First-principles data

At the r²SCAN+rVV10 level, the band of the Si-O stretch of OH bonded to La and Si (2 modes per cell) at the reacting site before the step La-O-H* + Hf(NMe2)4 → La-O-Hf(NMe2)3* + HNMe2 (earlier: LaCp3 binds at O-H and loses Cp as CpH, then H2O replaces the grafted group's Cp with OH, releasing CpH (twice)) on α-cristobalite SiO2(101) surface with 4.9 single silanol groups per nm² (cell area 1.6 nm²) (remark: such values missed their lab check in r2SCAN+rVV10; other bonds also changed, which the equation doesn't show) shows a harmonic freq. (intensity-weighted avg.) of 947 1/cm and a harmonic wavenumber with deuterium substituted for hydrogen of 940 1/cm.
According to DFT (PBEsol), the band of the rock of SiH3 bonded to Si (mixed with the motion of the slab's own bonds; 4 modes per cell) at the reacting site after the step Si2H6(g) → SiH3* + SiH3* (at two neighbouring top atoms (bare Si and bare Si)) on otherwise H-covered Si(111) (1.2 nm² cell) (remark: the product may have lower forms) has a harmonic freq. (intensity-weighted avg.) of 488 1/cm.
At the rev-vdW-DF2 level, the band of the skeletal bend at C bonded to two C and N (mixed with the skeletal bend at CH bonded to two C; skeletal bend at Hf bonded to N and six O; the 3rd highest in wavenumber of 3 such; one mode per cell) at the reacting site after the step OH* + aniline → NHPh* + H2O on hydroxylated monoclinic HfO2(-111), with 2.3 terminal OH and 2.3 bridging OH per nm² (1.3 nm² cell) (remark: such values missed their lab check in r2SCAN+rVV10; the product may have lower forms) shows a harmonic wavenumber of 478 1/cm.
According to DFT (PBEsol), the band of the O-H stretch of OH bonded to two Zn (one mode per cell) at the reacting site before the step O-H* + HfCl4 → O-HfCl3* + HCl on amorphous InGaZnO4 with 6.9 OH per nm² (1.2 nm² cell) (remark: such values missed their lab check in r2SCAN+rVV10; one small patch, and a learned potential made the glass) has a harmonic wavenumber of 3642 1/cm.
At the rev-vdW-DF2 level, the band of the Hf-N stretch of NH2 bonded to Hf (the lower in wavenumber of 2 such; one mode per cell) at the reacting site after the step N-HfCl2(NH2)* + NH3 → N-HfCl(NH2)2* + HCl (earlier: HfCl4 binds at N-H and loses Cl as HCl, then NH3 replaces the grafted group's Cl with NH2, releasing HCl) on (0001)-oriented β-Si3N4 with 6.0 NH2 and 6.0 NH surface species per nm² (cell area 1.5 nm²) (remark: such values missed their lab check in r2SCAN+rVV10; the product may have lower forms; less sure, as it couples to atoms that were held) shows a harmonic wavenumber of 472 1/cm.
At the DFT (r2SCAN) level, a complex of a carbon-on-silicon antisite and a carbon-on-silicon antisite in 4H-carborundum (P63mc) (4H polytype, charge +1, C1 symmetry, local vibrational mode: the 2nd highest of 5) (remark: may lie within the host's longitudinal optical band) shows a harmonic wavenumber of 989 1/cm and a harmonic vibrational frequency with carbon-13 substituted for both of the defect's carbon-12 atoms of 970 1/cm.
At the DFT (PBEsol) level, the band of the umbrella of CH3 bonded to N (mixed with the antisymmetric deformation of CH3 bonded to N; 2 modes per cell) at the reacting site after the step SiMe3(NMe2) → SiMe3* + NMe2* on Mo(110) with a (2×1) half-layer of O in threefold hollows (cell area 1.1 nm²) (remark: such values missed their lab check in r2SCAN+rVV10; the product may have lower forms) shows a harmonic freq. (intensity-weighted avg.) of 1326 1/cm.
According to HSE06 at r²SCAN's lattice, a complex of a silver-for-zinc substitution and a nitrogen-for-oxygen substitution in zinc monoxide (charge +2, C1 but nearly Cs symmetry, local vibrational mode: the only one, mainly a stretch of O-N) (remark: its lab check passed, but had no case like this) has a harmonic wavenumber of 1461 1/cm.